Calculated properties

Formula  Symmetry  Functional  Formation energy [eV per atom]
Mn3FeO8  P63mc  r²SCAN+U  -1.6
rhombohedral Ga₂Ni₃S₂  R3̄m  DFT (r2SCAN)  -0.4